Calculated properties

Q: What does PBEsol give for antipolar orthorhombic (Pbca) HfO2 with Be on 6.25% of the cation sites and compensating vacancies on 3.12% of the O sites (stress-free, one quasi-random Hf30Be2O62 cell) (remark: not checked against measurements)?
A: The pseudocubic lattice parameter, shortest axis is 5.008 Å, the pseudocubic lattice parameter bpc, with apc ≤ bpc ≤ cpc is 5.064 Å and the longest pseudocubic lattice constant is 5.188 Å.

Task: estimate the r2SCAN on r2SCAN+rVV10 geometries result for La in place of Hf paired with a vacancy of O at the 180° domain wall on (010) in polar orthorhombic (Pca21) HfO2 (with the tetragonal pattern reversed and the polar layers in register, which is locally Pbca, charge +1, defect at (0, 0, 0) and (0.25, -0.25, 0.25) of the non-polar parent's cell, 3-fold O site, one defect per 53 Å² of wall, wall moving with oxygen crossing the cation plane) (remark: not checked against measurements).
Answer: barrier to domain-wall motion in the defect-free reference, same wall area 0.856 eV

Q: What does RPBE-D3(0) on r2SCAN+rVV10 geometries give for a single H2S molecule on a free-standing nanoporous h-BN monolayer (one N and its three nearest neighbours removed, 6 pore-edge atoms substituted by O) (remark: r2SCAN+rVV10 missed its lab check on the few such cases measured; partly strain, at r2SCAN+rVV10's lattice constant)?
A: The ETS − E_sheet − E_gas for permeation is 2.36 eV and the diffusion barrier through the sheet, starting from the physisorption site is 2.66 eV.

Q: What does rev-vdW-DF2 give for the decomposition of adsorbed cyclo[CH2CH2CHCHCH] to adsorbed cyclopentadiene and adsorbed H on Mo(321)?
A: The C-H bond length in the transition state (breaking bond) is 1.53 Å, the imaginary frequency of the transition state (magnitude, rigid slab) is 870 1/cm, the net Bader charge of the adsorbate at the transition state is -0.72 e and the ZPE correction to Ea,fwd is -0.13 eV.

Task: estimate the ωB97M-V/C-PCM//B3LYP-D4 result for the aqueous cleavage of the Sn-O bond of Sn(OH)3-OSi(OH)3 (a cluster model of a silicate of Sn) by water (3 further explicit waters, in pure water, hydrolysis) (remark: this method missed its lab check; the change with temperature is unreliable; rough, as its top isn't a saddle; the metal has fewer neighbors than in many solids, so may react far more easily than its film; the metal may hold too few waters; ωB97M-V's barriers on metals are below measured ones; forms with a further bridge, which can be much lower, were left out).
Answer: log10 of the per-bond transition state theory rate in s⁻¹ at 80 °C in pure H2O 5.0 and log10 of the per-bond transition state theory rate in s⁻¹ at 160 °C in pure H2O 6.2

Q: What does PBEsol give for Ti substituting for Al at the Σ3 (112)[1-10] symmetric tilt grain boundary in CsCl-type NiAl (1.24 solute atoms per nm²) (remark: not checked against measurements)?
A: The segregation energy relative to the equivalent site in bulk NiAl (negative if bound), most stable site is -0.05 eV.

Task: estimate the LAK on r2SCAN geometries result for an O atom (bonded to 4 In; 3.11 Å from the defect) at an O vacancy (charge 0; the missing O was bonded to 4 In; nearest metals In at 1.7 Å, In at 2.3 Å, In at 2.6 Å, In at 2.7 Å and Ga at 3.4 Å) in amorphous In-Ga-Zn oxide (In:Ga:Zn = 10:1:1) (remark: such values missed their lab check; a learned potential made the glass; it may ionize in a larger cell).
Answer: C_Q(¹⁷O) 3.14 MHz

Task: estimate the ωB97X-D3(BJ) result for the reactant complex of the gas-phase reaction Al(CH3CH(CH3)O)(CH3)2 + cyclo[NHSiH2NHSiH2] → Al(NHSiH2NHSiH2CH3)(CH3CH(CH3)O)(CH3) (singlet; second reactant: a molecular model of a silazane ring of two Si; surface modeled: silicon nitride).
Answer: Σq_Hirshfeld (atoms of reactant 1) -0.25 e

Task: estimate the optB88-vdW//rev-vdW-DF2 result for AlHCl2(a) → AlHCl(a) + Cl(a) on the Co(0001) facet (remark: the same calculation in rev-vdW-DF2 missed its lab check; the path may not begin at the reactant's pose; the top lies below the separated reactants or products).
Answer: transition-state energy relative to the gas-phase reactant -1.74 eV

Q: What does PBEsol give for TiAl [P4/mmm, no. 123] (L10 structure, in tension along [001], other stresses relaxed)?
A: The true stress σ at a tensile strain of 15% is 17.4 GPa and the true stress σ at a tensile strain of 17.5% is 20.2 GPa.

Q: What does r2SCAN give for an excess nitrogen atom in a-Ta36Si14N50 (mean over cells) (remark: not checked against measurements; the glass itself settled at a site, which makes this unsure; a saddle's energy may be too low, if the glass itself settled; a cell of the glass isn't fully settled; exchange with the host's own atoms wasn't searched, and may be easier; a learned potential made the glass)?
A: The zero-point correction to the activation energy of diffusion is -0.04 eV.

Q: What does optB88-vdW//r2SCAN+rVV10 give for the reaction [C4H9S]* + AlMe3 → Me* + [C4H9S]AlMe2 (AlMe3 = trimethylaluminium) at a full inhibitor layer of butanethiol (bound by BuSH → C4H9S* + ½ H2; 6.1 per nm²) on clean Cu(111) surface (1.48 nm² cell) (remark: not checked against measurements)?
A: The energy of the separated products relative to the separated reactants is 1.45 eV.

Q: What does B2GP-PLYP-D3(BJ)//ωB97X-D3(BJ) give for the HfH2⁻ + H dissociation channel of electron attachment to an isolated HfH3 molecule (remark: not checked against measurements; spin-contaminated)?
A: The thermochemical onset at 0 K is 2.65 eV.

Task: estimate the PBEsol+SOC + Boltzmann transport result for fcc Ir(111) with one surface Ir vacancy per cell (102 Å² surface cell) (remark: the same calculation in r2SCAN missed its lab check).
Answer: non-specularity 1 − p of electron scattering (0 if specular) 0.699, one surface's contribution to (ρ − ρ0)d in a thick film 4.36 μΩ cm nm, non-specular (diffuse) scattering cross section per defect 20.9 Å² and defect contribution to resistivity times film thickness, relative to the clean surface and normalized to 1 defect/nm² 1.30 μΩ cm nm

Q: What does PBE0-D3(BJ)//ωB97X-D3(BJ) give for the gas-phase ion-pair formation e⁻ + Sb(vinyl)Cl2 → SbCl2⁻ + C2H3⁺ + e⁻ (remark: not checked against measurements; a ground state's spin is unsure)?
A: The thermochemical onset at 0 K is 9.66 eV.

Task: estimate the r2SCAN on r2SCAN+rVV10 geometries result for reacted NF3 (split into NO (with O from the slab, with no bond to the surface) and 3 × F (on Al)) on bare α-Al2O3(0001) (coverage 0.73 per nm²) (remark: other products may be lower).
Answer: adsorbate-induced VL shift vs. the surface before adsorption 0.85 eV